| Formula | Functional | Remark | log10 k_fwd (s⁻¹ per site, unit coverages) at 200 °C | log10 k_fwd (s⁻¹ per site, unit coverages) at 300 °C | log10 k_fwd (s⁻¹ per site, unit coverages) at 400 °C | 300 °C reverse rate constant per site at unit coverages, log10(k/s⁻¹) |
|---|---|---|---|---|---|---|
| elementary step CH2CH* + O* → C2H2* + OH* on W(110) | harmonic transition-state theory on r2SCAN+rVV10//rev-vdW-DF2 | the same calculation in rev-vdW-DF2 missed its lab check on barriers; a lower path, on which other bonds change too, may exist | -1.7 | 0.9 | 2.7 | 0.1 |